DFT results

formula & symmetry & system & method & remark & result \\
\hline
TaRu3 & I4/mmm, No. 139 & - & optB86b-vdW & - & ΔHf -0.1 eV/atom \\
SnFBr & C2/m & at 8 GPa & r²SCAN+rVV10 & - & wavenumber of the lowest-lying optical phonon at the Brillouin zone centre (negative if imaginary) 17.99 cm⁻¹ \\
MgTiIrZn & F-43m, No. 216 & - & r²SCAN-L & - & N(E) within ~0.2 eV of EF 0.755 states/eV per atom; average vF 3.197 10⁵ m/s \\
BaSnF4 (barium tetrafluorostannate) & Amm2, No. 38 & - & PET-MAD-S 1.6 (machine-learned potential) & - & average volume per atom 19 Å³ per atom \\
YbPt2Si2 & I4/mmm, No. 139 & - & N12 & without LO-TO splitting & top zone-centre optical mode 449 cm⁻¹ \\
Sc3GaN4 & Pmmm, No. 47 & biaxially strained by +1.6% in the (010) plane & PBEsol0 & - & calculated minimum direct band gap 2.169 eV \\
Zr3AuZn2 & P4mm & - & r2SCAN & - & calculated density 8.725 g cm⁻³; average nearest-neighbor distance ⟨dNN⟩ 2.853 Å; unit-cell edge length a 3.377 Å; c-axis lattice parameter 10.04 Å; Au-site bond length averaged over the 14 nearest neighbours 3.042 Å \\
WCoGe & P63mc, No. 186 & - & r2SCAN & doubtful & phonon-induced electrical resistivity parallel to the basal plane at 300 K 184.2 uOhm cm; phonon contribution to the c-axis resistivity at 300 K 92.21 uOhm cm; electron-phonon coupling parameter 1.232; electronic mean free path at T = 300 K 1.050 nm \\
Ag2NaIrH6 & Fm-3m, No. 225 & - & r²SCAN+D3(BJ) & - & effective mass of electrons 0.62 m₀ \\
Mg2STe & P3m1, No. 156 & -3% strain applied along the [0001] axis & PBEsol & without LO-TO splitting & top zone-centre optical mode 368 cm⁻¹ \\
InSbS4 & P2/m, No. 10 & -1.5% strain applied along the [010] axis & rVV10 & - & wavenumber of the lowest-lying optical phonon at the Brillouin zone centre (negative if imaginary) 64.24 cm⁻¹ \\
Ta3ZrW2 & P4/mmm, No. 123 & at the lattice parameters of Ta3NbW2 & optB86b-vdW & - & N(E) within ~0.2 eV of EF 0.959 states/eV per atom \\